DFT results

Crystal	Case	Method	Remark	Valence band edge relative to the wurtzite VBM, with levels aligned at the anions [eV]	ΔCBM vs. wurtzite, anion alignment [eV]
beryllium and silicon co-doped zinc blende AlN, 25 at.% Be and 25 at.% Si on the cation sublattice	fully relaxed, single Al24Be12Si12N48 SQS	HSE06 on r²SCAN+rVV10 geometries	not checked against measurements	-0.24	-1.58